Simulation summary

When Mn2RuPt9 (P4/mmm) is calculated with r2SCAN meta-GGA, the mean net atomic charge of Mn from Bader analysis is 1.12 e, the mean net atomic charge of Ru from Bader analysis is 0.63 e and the mean net atomic charge of Pt from Bader analysis is -0.32 e.

When CsClF2 (Pnnm) is calculated with r2SCAN meta-GGA, the mean net atomic charge of Cs from Bader analysis is 0.94 e, the mean net atomic charge of Cl from Bader analysis is 0.26 e and the mean net atomic charge of F from Bader analysis is -0.60 e.

We ran r2SCAN+rVV10 on monoclinic C₈H₁₂O₆P₂ (P2₁/c, No. 14) and found that its mean net atomic charge of C from Bader analysis is -0.20 e, its mean net atomic charge of H from Bader analysis is 0.27 e, its mean net atomic charge of P from Bader analysis is 3.64 e and its mean net atomic charge of O from Bader analysis is -1.49 e.

When orthorhombic Pd₃Se (Immm, No. 71) is calculated with r2SCAN meta-GGA, the mean net atomic charge of Pd from Bader analysis is 0.02 e and the mean net atomic charge of Se from Bader analysis is -0.07 e.

We ran r2SCAN+rVV10 on tetragonal Cu₂MnGaTe₄ (I-42m, No. 121) and found that its mean net atomic charge of Cu from Bader analysis is 0.23 e, its mean net atomic charge of Mn from Bader analysis is 0.92 e, its mean net atomic charge of Ga from Bader analysis is 0.68 e and its mean net atomic charge of Te from Bader analysis is -0.51 e.

When monoclinic Cs₂MnNp₂Se₆ (C2/m, No. 12) is calculated with r2SCAN+rVV10, the mean net atomic charge of Cs from Bader analysis is 0.80 e, the mean net atomic charge of Mn from Bader analysis is 1.20 e, the mean net atomic charge of Np from Bader analysis is 1.92 e and the mean net atomic charge of Se from Bader analysis is -1.11 e.

When Tb4HfAl15 (R-3m) is calculated with r2SCAN meta-GGA, the mean net atomic charge of Tb from Bader analysis is 1.05 e, the mean net atomic charge of Hf from Bader analysis is 0.94 e and the mean net atomic charge of Al from Bader analysis is -0.34 e.

We ran r2SCAN+rVV10 on monoclinic Cu₂HgI₂Cl₂ (P2, No. 3) and found that its mean net atomic charge of Cu from Bader analysis is 0.54 e, its mean net atomic charge of Hg from Bader analysis is 0.56 e, its mean net atomic charge of I from Bader analysis is -0.21 e and its mean net atomic charge of Cl from Bader analysis is -0.61 e.